β-Si3N4(0001) with 6.0 NH2 and 6.0 NH per nm², reaction N-H* + Al(OiPr)3 → N-Al(OiPr)2* + iPrOH (first ligand exchange), 1.50 nm² cell by r²SCAN+rVV10 => H-O distance at the transition state (a bond that the reaction forms) 1.14 Å, Al-N distance at the transition state (a bond that the reaction forms) 1.89 Å, N-H distance at the transition state (a bond that the reaction breaks) 1.44 Å, Al-O distance at the transition state (a bond that the reaction breaks) 1.87 Å, lower bound on the transition state's imaginary frequency 867 cm-1
amorphous SiO2 with 4.1 OH per nm², reaction O-H* + O-VO(OiPr)2* → (O)2VO(OiPr)* + iPrOH (later ligand exchange; following O-H* + VO(OiPr)3 → O-VO(OiPr)2* + iPrOH; the grafted V is bonded to one O of the surface), 1.45 nm² cell by r²SCAN+rVV10 (remark: one patch of a glass that a learned potential made) => H-O distance at the transition state (a bond that the reaction forms) 1.14 Å, V-O distance at the transition state (a bond that the reaction forms) 2.11 Å, O-H distance at the transition state (a bond that the reaction breaks) 1.24 Å, V-O distance at the transition state (a bond that the reaction breaks) 1.93 Å, lower bound on the transition state's imaginary frequency 839 cm-1